Computed values

Crystal	Symmetry	Theory	Remark	Log moment slope with log volume	Hydrostatic bulk modulus [GPa]
orthorhombic YMnSi2	Cmcm	DFT (r2SCAN)	-	1.04	120
Ce3AlC	Pm-3m	DFT (r2SCAN)	-	1.68	58.3
cubic VMnFe2	F-43m	DFT (r2SCAN)	-	1.14	141
rhombohedral Y2MnRh3	R-3m	DFT (r2SCAN)	-	0.65	132
CrMnAl	I4mm	DFT (r2SCAN)	-	1.16	85.1
orthorhombic YCo2AsN	Cmcm	DFT (r2SCAN)	-	2.27	159
triclinic NiIn2Te4	P1	r2SCAN+rVV10	-	0.63	31.0
tetragonal TmTiGe	P4/nmm	DFT (r2SCAN)	4f moments left out	0.37	98.3
orthorhombic Nd3Mn4Sn4	Immm	DFT (r2SCAN)	4f moments left out	0.40	69.7
orthorhombic CeRh2Si	Cmcm	DFT (r2SCAN)	-	1.62	137
TiMnRuGe	I-4m2	DFT (r2SCAN)	-	1.16	168
trigonal Co2RuIr2	P-3m1	DFT (r2SCAN)	-	0.70	291
monoclinic Sr8Mg2Ga	C2/m	DFT (r2SCAN)	-	0.37	16.1
trigonal MgPt2O6	P-31m	DFT (r2SCAN)	-	0.03	130
tetragonal CaFeRhC2	I-4m2	DFT (r2SCAN)	-	3.07	104
cubic La21Fe8C12Bi7	Fm-3m	DFT (r2SCAN)	-	1.29	61.3
tetragonal BaNiRuP2	I-4m2	DFT (r2SCAN)	-	5.37	86.2
rhombohedral HfTi2Zn9	R-3m	DFT (r2SCAN)	-	0.93	117
cubic ZrMn3Rh4	Im-3m	DFT (r2SCAN)	-	0.36	178
Ba3Fe2NbO9	P-3m1	r2SCAN+U	-	0.11	158
Y2FePt3Si4	P-4m2	DFT (r2SCAN)	-	3.30	141
V4CTe5	C2/m	r2SCAN+rVV10	-	1.52	26.9
orthorhombic Nb5Fe	Cmmm	DFT (r2SCAN)	-	2.96	164
orthorhombic CaLa2Co2	Cmmm	DFT (r2SCAN)	-	-0.11	22.6
Sc5Co2In4	Pbam	DFT (r2SCAN)	-	2.00	82.1
Heusler Co2TiSn	-	DFT (r2SCAN)	-	1.62	171
tetragonal Ti5Mn4Cu	P4/mmm	DFT (r2SCAN)	-	6.90	102
tetragonal TaCo3In2	P4/mmm	DFT (r2SCAN)	-	1.56	148
monoclinic ScHf2TiP4	P2/m	DFT (r2SCAN)	-	12.6	122
Mn3Si4	I4/mmm	DFT (r2SCAN)	-	2.72	232
Sc10Ga3Bi3	P-62m	DFT (r2SCAN)	-	8.79	73.9
tetragonal CoRh2Pt9	P4/mmm	DFT (r2SCAN)	-	5.68	255